Computed values

hexagonal ordered Cs₀.₅Rb₀.₅O in No. 189 by a thermal average over PBEsol's bands (fitted to HSE06's) => electrons' conductivity mass on HSE06's bands 0.765 mₑ
CdTe, carriers: both by a thermal average over PBEsol's bands (fitted to HSE06's, with spin-orbit coupling) => electrons' conductivity mass on HSE06's bands 0.103 mₑ, holes' conductivity mass on HSE06's bands 0.557 mₑ
rhombohedral ordered In₁.₅Al₀.₅O₃ in No. 148 by a thermal average over PBEsol's bands (fitted to HSE06's) => electrons' conductivity mass on HSE06's bands 0.266 mₑ, holes' conductivity mass on HSE06's bands 3.907 mₑ
rhombohedral AlZnPS in No. 160 by a thermal average over PBEsol's bands (fitted to HSE06's) => electrons' conductivity mass on HSE06's bands 0.378 mₑ
tetragonal ordered Sc₀.₅In₀.₅N in No. 115 by a thermal average over PBEsol's bands (fitted to HSE06's) => electrons' conductivity mass on HSE06's bands 0.291 mₑ
Ga2SiTe in I-42d by a thermal average over PBEsol's bands (fitted to HSE06's, with spin-orbit coupling) => electrons' conductivity mass on HSE06's bands 0.332 mₑ
tetragonal AlMg₂CuSe₄ in No. 121 by a thermal average over PBEsol's bands (fitted to HSE06's) => electrons' conductivity mass on HSE06's bands 0.195 mₑ
tetragonal ordered ZnGe₀.₅Si₀.₅As₂ in No. 82, carriers: electrons by a thermal average over PBEsol's bands (fitted to HSE06's, with spin-orbit coupling) => electrons' conductivity mass on HSE06's bands 0.201 mₑ
tetragonal ordered CdSe₀.₅S₀.₅ in No. 122, carriers: both by a thermal average over PBEsol's bands (fitted to HSE06's) => electrons' conductivity mass on HSE06's bands 0.147 mₑ
tetragonal InCd₂AgS₄ in No. 121 by a thermal average over PBEsol's bands (fitted to HSE06's) => electrons' conductivity mass on HSE06's bands 0.180 mₑ